Ga3Au2MgCa2 [Cm] / r2SCAN / bulk modulus 66 GPa
In6Au2Sr [P4/mmm] / r2SCAN / energy of formation -0.3 eV per atom